The (110) facet of Ca$_2$PtO$_4$ in Pbam was studied in r²SCAN, where its ionization energy equals 1.8 eV.
Within r²SCAN, Y$_2$Fe$_{17}$C$_2$ in C2/m is found to have a shear modulus of 82 GPa and a Young's modulus of 208 GPa.
Within r2SCAN+rVV10, ordered Sc$_{0.25}$Al$_{0.75}$N in Cm is found to have a volume of 11 Å³/atom.
The (112) facet of LaAgSb$_2$ in P4/nmm was studied in r²SCAN, where its surface energy equals 0.8 J/m2.
Ca$_2$BiVO$_6$ in Cmc2$_1$ was studied in r²SCAN, where its volume equals 15 Å³/atom.
Within the study of adsorption in HSE06 (starting from r2SCAN's structures), the (110) facet of trirutile Cr$_2$TeO$_6$ is found to have an adsorption energy of H by HSE06 of -2.72 eV.
The (02$\bar{2}$1) facet of Li$_2$Cu$_3$Zn in R$\bar{3}$m was studied in r²SCAN, where its work function equals 3.8 eV.
The (131) facet of ThAuAl$_2$ in Cmcm was studied in the study of adsorption in HSE06+D4 (starting from r2SCAN's structures), where its adsorption energy of COOH by HSE06+D4 equals -2.30 eV, its adsorption energy of COOH less that of HCOO by HSE06+D4 equals 1.09 eV and its adsorption energy of HCOO by HSE06+D4 equals -3.40 eV.
Within r²SCAN, Sc6Co5 in I4/mmm is found to have a bulk modulus of 90 GPa.
Within r2SCAN+rVV10, Pb$_8$Te in I4/mmm is found to have an elongation of the equilibrium shape of 1.05, a flatness of the equilibrium shape of 1, a mean surface energy of the equilibrium shape of 0.44 J/m², a formation energy of a 5 nm particle of 0.091 eV per atom and a sphericity of the equilibrium shape of 0.98.
The (110) facet of CaTi$_3$N$_4$ in Pm$\bar{3}$m was studied in r2SCAN+rVV10, where its work function equals 2.5 eV.
Within r²SCAN, the (0001) facet of Ba$_2$CuZn in P6$_3$/mmc (remark: on (0001), next to Ba, Cu and Zn) is found to have a barrier to splitting adsorbed N2 in r2SCAN of 0.99 eV, a barrier to splitting gaseous N2 in r2SCAN of 0.51 eV, an energy of N2's fragments side by side in r2SCAN of -0.59 eV and a transition-state energy for splitting N2 in r2SCAN of 0.505 eV.
CsEr$_2$Ag$_3$Te$_5$ in Cmcm was studied in r2SCAN+rVV10 (remark: 4f moments left out), where its net moment equals 0.0 μB/atom.
Within r²SCAN, the (201) surface of V6PdGa in Pm-3 is found to have a work function of 4.3 eV.
Within r2SCAN+rVV10, Zr$_2$TiO$_6$ in P4$_2$/mnm is found to have a bulk modulus of 224 GPa.
Within r²SCAN, the (21$\bar{3}$0) facet of Pd$_7$B$_3$ in P6$_3$mc is found to have an adsorption energy of whole H2O in r2SCAN of -0.55 eV.
SrGaGe in P6$_3$/mmc was studied in r2SCAN+rVV10, where its net moment equals 0.0 μB/atom.
Sr$_3$Ag$_4$Sn$_4$ in Immm was studied in r2SCAN+rVV10, where its volume equals 26 Å³/atom.
Within r2SCAN+rVV10, Cd$_3$(AsO$_4$)$_2$ in P2$_1$/c is found to have an energy of formation of -1.5 eV/atom. When Cd3(AsO4)2 (phase not stated) is measured, the formation enthalpy is -1934.3 kJ/mol (298.15 K).
Nd$_3$GdAl$_4$O$_{12}$ in Pm was studied in r²SCAN, where its volume equals 11 Å³/atom.
Zr$_{12}$Nb$_4$C$_{15}$Cl in R3m (spin-unpolarized) was studied in r²SCAN, where its volume equals 13 Å³/atom.
Within r²SCAN, the (301) facet of Co$_4$Pd$_5$ in I4/mmm (remark: on (301), next to Co and Pd) is found to have an energy of H2O's fragments side by side in r2SCAN of -0.48 eV.
Hf3Te2 in I4/mmm was studied in r2SCAN+D4, where its bulk modulus equals 50 GPa.
Interstitial H in c-Zr3N4 in I-43d was studied in the study of a defect in DD-RSH-CAM (with r2SCAN's lattice and size correction), where its formation energy of interstitial H⁺ at the valence-band top, from H2 gas, by DD-RSH-CAM equals 0.55 eV.